DFT results

| Compound | Symmetry | System | Method | Remark | Result | measured |
|---|---|---|---|---|---|---|
| alpha-iron(III) oxide | - | - | DFT (PBEsol) | doubtful: the run may have ended in a false, metastable or unconverged electronic or spin state | largest local spin magnetic moment μ_spin 3.474 Bohr magnetons | ordered moment 4.9 μB (α, for Fe) |
| AlBiFe2O6 | R3 | on the lattice of ScBiFe2O6 | revTPSS | - | largest local spin magnetic moment μ_spin 3.835 Bohr magnetons | - |
| Mn3O4F2 | Pnnm | - | PBE+U | - | largest local spin magnetic moment μ_spin 3.950 Bohr magnetons | - |
| K₃BiMn₂O₆ | Fddd | - | r2SCAN meta-GGA | - | largest local spin magnetic moment μ_spin 4.520 Bohr magnetons | - |
| Mg₃FeNi₈O₁₆ | R3m | - | PBE+U | - | largest local spin magnetic moment μ_spin 4.240 Bohr magnetons | - |
| A-gadolinia | - | +1% biaxial (0001) strain at constant perpendicular cell length | DFT (PBEsol) | - | largest local spin magnetic moment μ_spin 6.779 Bohr magnetons; E_strain 2.940 meV per atom; mean biaxial stress (tension positive) 3.724 GPa | - |
| OsCo | Pm3̄m | fixed FeCo cell | DFT (PBEsol) | - | largest local spin magnetic moment μ_spin 0.972 Bohr magnetons | - |
| Pb₂CoV₂O₈ | P2₁/m | - | PBE+U | - | largest local spin magnetic moment μ_spin 2.660 Bohr magnetons | - |
| Mg₂CdFeO₄ | P4/mmm | at 10 GPa | HSE06 hybrid DFT | - | largest local spin magnetic moment μ_spin 3.392 Bohr magnetons | - |
| BaCo₂O₃ | Cmmm | - | PBE+U | - | largest local spin magnetic moment μ_spin 2.560 Bohr magnetons | - |
| NiIBr | - | 2D form, under an in-plane biaxial strain of +1% | DFT (PBE) | - | largest local spin magnetic moment μ_spin 1.342 Bohr magnetons; E_strain 1.489 meV per atom; average in-plane stress σ2D (+ tensile, − compressive) 0.538 N/m | - |
| Mo4GaSe8 | F-43m | +1.6% biaxial strain in the (001) plane | LAK | - | largest local spin magnetic moment μ_spin 0.254 Bohr magnetons | - |
| Na₄CuPdF₈ | P1̄ | - | DFT (PBEsol) | - | largest local spin magnetic moment μ_spin 0.695 Bohr magnetons | - |
| KMoIn₂F₆ | Fm3̄m | - | DFT (PBEsol) | - | largest local spin magnetic moment μ_spin 2.484 Bohr magnetons | - |
| HfVO₄ | Pc | - | DFT (PBEsol) | doubtful | largest local spin magnetic moment μ_spin 0.988 Bohr magnetons | - |
| VNiZn | Imm2 | fixed VNiAg cell | DFT (PBEsol) | doubtful | largest local spin magnetic moment μ_spin 0.212 Bohr magnetons | - |